Simulation summary

Calculations on KNa2TlBrCl3 (Pm, #6) with SCAN (remark: doubtful: it includes the strain energy of another functional's geometry) yield a ΔH_mix relative to KNa2TlCl4 (P2/m) and KNa2TlBr4 (P2/m) of 3.647 meV/atom.
Calculations on dimagnesium tricarbide (Mg2C3) (C2/m, #12) (+1.5% biaxial strain in the (100) plane) with HISS yield a computed VBM–CBM gap of 2.29 eV.
Calculations on HfIr4Al3 (P4/mmm) with PET-OMat-S (machine-learned potential) yield a C44 of 98.03 GPa, a polycrystalline Poisson's ratio ν (Hill average) of 0.294, a speed of sound (longitudinal, polycrystalline) of 4.985 km s⁻¹, a transverse acoustic velocity vT in polycrystalline form of 2.692 km s⁻¹ and a Debye temperature derived from elastic moduli of 364.4 K.
Calculations on TiCu4Al (F-43m, #216) with DFT (PBEsol) yield an electron-phonon resistivity at 300 K of 49.3 micro-ohm cm.
With BEEF-vdW, we obtain for MgHfRuRh (F-43m, #216) a lowest Γ-point phonon frequency excluding acoustic modes (imaginary reported as negative) of 149.9 cm-1.
With r2SCAN+D3(BJ), we obtain for Rb2CsTcO4 (I-4) a lowest Γ-point phonon frequency excluding acoustic modes (imaginary reported as negative) of 49.57 cm-1, a direction-averaged optical dielectric constant of 3.161 and a n_avg (long-wavelength limit, mean over directions) of 1.778.
Calculations on TiWS2Te2 (P-6m2) (-1% uniaxial strain along [11-20]) with rVV10 yield a max. atomic spin moment ms of 0.126 μB, an elastic strain energy of 0.593 meV/atom and a uniaxial tensile stress (negative in compression) of -0.498 GPa.
With vdW-DF3-opt2, we obtain for Heusler HfPd2Sn an electronic DOS in a window of about ±0.2 eV centered on the Fermi energy of 0.405 states/eV per atom and an avg. Fermi velocity vF of 5.484 10⁵ m/s.